We ran r2SCAN+rVV10 on an O atom (bonded to H and C) of gaseous phenol (free gas-phase molecule) and found that its bond length O-H is 0.96 Å and its bond length O-C is 1.36 Å.

We ran r2SCAN+rVV10 on a surface O atom (bonded to H and In, and to Hf of the adsorbate; 0.8 Å above the adsorbate-free surface's top heavy atom) beside the adsorbed product of the step O-H* + HfCl4 → O-HfCl3* + HCl on hydroxylated bixbyite In2O3(111) substrate with 3.4 × 10¹⁴ bridging OH groups/cm² (surface coverage 0.56 nm⁻²) (remark: the product may have lower forms) and found that its bond length O-H is 0.96 Å, its bond length O-In is 2.17 Å and its bond length O-Hf (to the adsorbate) is 2.13 Å.

When a surface O atom (bonded to H and 2 La, and to Zr of the adsorbate; donating an H bond to O; 0.1 Å above the adsorbate-free surface's top heavy atom) beside the adsorbed product of the step O-H* + ZrCp(NMe2)3 → O-Zr(C5H5)(NMe2)2* + HNMe2 on hydroxylated hexagonal La2O3(0001), with 10.0 OH per nm² (coverage 0.83 per nm²) is calculated with r2SCAN+rVV10 (remark: one of several forms of this termination; the surface is metastable, as it has a lower form; the product may have lower forms), the bond length O-H is 0.96 Å, the shortest bond length O-La is 2.58 Å, the longest bond length O-La is 2.69 Å, the bond length O-Zr (to the adsorbate) is 2.26 Å and the hydrogen-bond length from H to its acceptor (donated to O) is 2.28 Å.

We ran r2SCAN+rVV10 on an O atom (bonded to H, and to Ti of the surface) of intact adsorbed OH on bare C54-TiSi2(001) (coverage 0.64 per nm²) (remark: the thin slab distorts; the surface is metastable, as it has a lower form) and found that its bond length O-H is 0.96 Å, its bond length O-Ti (to the surface) is 1.82 Å and its height above the adsorbate-free surface's top heavy atom is 2.0 Å.

When an O atom (in OH; bonded to H, and to Si of the surface; donating an H bond to O) of reacted H2O2 (split into 2 × OH (on Si)) on bare NiSi(010), in the setting Pnma, whose b is the shortest axis (coverage 0.89 per nm²) is calculated with r2SCAN+rVV10 (remark: the thin slab distorts; the surface is metastable, as it has a lower form; other products may be lower), the bond length O-H is 0.97 Å, the bond length O-Si (to the surface) is 1.64 Å, the hydrogen-bond length from H to its acceptor (donated to O) is 1.87 Å and the height above the adsorbate-free surface's top heavy atom is 1.7 Å.

We ran r2SCAN+rVV10 on a surface O atom (bonded to H and 2 Al; donating an H bond to O; 3.3 Å below the adsorbate-free surface's top heavy atom) beside reacted XeF2 (split into Xe (with no bond to the surface) and 2 × F (on Al)) on a-Al2O3 functionalized with OH at 7.2 groups/nm² (surface coverage 0.90 nm⁻²) (remark: one small patch, and a learned potential made the glass; the surface is metastable, as it has a lower form; other products may be lower) and found that its bond length O-H is 1.00 Å, its shortest bond length O-Al is 1.76 Å, its longest bond length O-Al is 1.79 Å and its hydrogen-bond length from H to its acceptor (donated to O) is 1.64 Å.

When a surface O atom (bonded to H and Si, and to Mg of the adsorbate; 0.2 Å above the adsorbate-free surface's top heavy atom) beside intact adsorbed MgCp2 on (101) face of alpha-cristobalite SiO2 carrying 4.9 hydroxyls per square nanometre as single silanols (surface coverage 0.61 nm⁻²) is calculated with r2SCAN+rVV10 (remark: partly dissociated, with a bond stretched by over 18%), the bond length O-H is 0.99 Å, the bond length O-Si is 1.65 Å and the bond length O-Mg (to the adsorbate) is 2.04 Å.

When an O atom (bonded to H and C, and to 2 Mo of the surface) of intact adsorbed MeOH on Mo(110), with half a layer of O in threefold hollows (2×1) (coverage 0.89 per nm²) is calculated with r2SCAN+rVV10, the bond length O-H is 0.97 Å, the bond length O-C is 1.45 Å, the shortest bond length O-Mo (to the surface) is 2.40 Å, the longest bond length O-Mo (to the surface) is 2.41 Å and the height above the adsorbate-free surface's top heavy atom is 0.9 Å.

When a surface O atom (bonded to H and 2 Hf; accepting an H bond from O, donating an H bond to O; 0.2 Å below the adsorbate-free surface's top heavy atom) beside reacted acetic acid (split into C2H3O2 (on Hf) and H (on O)) on hydroxylated (001) surface of monoclinic HfO2 with 7.6 bridging OH groups per nm² (surface coverage 0.95 nm⁻²) is calculated with r2SCAN+rVV10 (remark: other products may be lower), the bond length O-H is 1.01 Å, the shortest bond length O-Hf is 2.12 Å, the longest bond length O-Hf is 2.13 Å, the hydrogen-bond length from H to its acceptor (accepted from O) is 1.81 Å and the hydrogen-bond length from H to its acceptor (donated to O) is 1.59 Å.

When an O atom (in C5H14AlO; bonded to H, C and Al; donating an H bond to O) of reacted AlMe2(OiPr) (turned into C5H14AlO (with H from the slab, on O)) on TiN(111) with a mixed O/OH termination (O:OH = 2:1) filling all sites of the next N layer (surface coverage 1.08 nm⁻²) is calculated with r2SCAN+rVV10 (remark: an idealized termination; other products may be lower), the bond length O-H is 1.04 Å, the bond length O-C is 1.46 Å, the bond length O-Al is 1.85 Å, the hydrogen-bond length from H to its acceptor (donated to O) is 1.43 Å and the height above the adsorbate-free surface's top heavy atom is 2.1 Å.

When an O atom (bonded to 2 H, and to Ir of the surface) of intact adsorbed H2O on pristine Ir(111) (surface coverage 0.98 nm⁻²) is calculated with r2SCAN+rVV10, the bond length O-H is 0.97 Å, the bond length O-Ir (to the surface) is 2.26 Å and the height above the adsorbate-free surface's top heavy atom is 2.3 Å.

We ran r2SCAN+rVV10 on a surface O atom (bonded to H and 2 Ga; 0.2 Å below the adsorbate-free surface's top heavy atom) beside reacted acetylacetone (enol) (split into C5H7O2 (on Ga) and H (on O)) on bare (010) face of beta-Ga2O3 (surface coverage 0.73 nm⁻²) (remark: the surface is metastable, as it has a lower form; other products may be lower) and found that its bond length O-H is 0.96 Å and its bond length O-Ga is 1.93 Å.

We ran r2SCAN+rVV10 on an O atom (bonded to H and C, and to Ga of the surface) of intact adsorbed MeOH on clean (110) surface of GaAs (surface coverage 0.74 nm⁻²) and found that its bond length O-H is 0.98 Å, its bond length O-C is 1.44 Å, its bond length O-Ga (to the surface) is 2.09 Å and its height above the adsorbate-free surface's top heavy atom is 1.0 Å.

When an O atom (in C3H8AlO2; bonded to H and Al) of the adsorbed product of the step O-AlMe(OiPr)* + H2O → O-Al(OH)(OiPr)* + CH4 (earlier: AlMe2(OiPr) monomer binds at O-H and loses Me as CH4) on a-InGaZnO4 functionalized with OH at 6.9 groups/nm² (surface coverage 0.86 nm⁻²) is calculated with r2SCAN+rVV10 (remark: one small patch, and a learned potential made the glass; the surface is metastable, as it has a lower form; the product may have lower forms), the bond length O-H is 0.95 Å, the bond length O-Al is 1.70 Å and the height above the adsorbate-free surface's top heavy atom is 2.3 Å.

We ran r2SCAN+rVV10 on a surface O atom (bonded to H and 2 Zr; 0.1 Å above the adsorbate-free surface's top heavy atom) beside reacted acetic acid (split into C2H3O2 (on Zr) and H (on O)) on bare, unpassivated (-111) surface of the monoclinic polymorph of ZrO2 (surface coverage 0.75 nm⁻²) (remark: other products may be lower) and found that its bond length O-H is 0.96 Å, its shortest bond length O-Zr is 2.15 Å and its longest bond length O-Zr is 2.19 Å.

When a surface O atom (bonded to H and 5 Mg; donating 2 H bonds to O; 0.1 Å above the adsorbate-free surface's top heavy atom) beside reacted HCOOH (split into CHO2 (on Mg) and H (on O)) on clean (100) surface of MgO (surface coverage 0.71 nm⁻²) is calculated with r2SCAN+rVV10 (remark: other products may be lower), the bond length O-H is 0.98 Å, the shortest bond length O-Mg is 2.10 Å, the longest bond length O-Mg is 2.34 Å and the shortest hydrogen-bond length from H to its acceptor (donated to O) is 1.83 Å.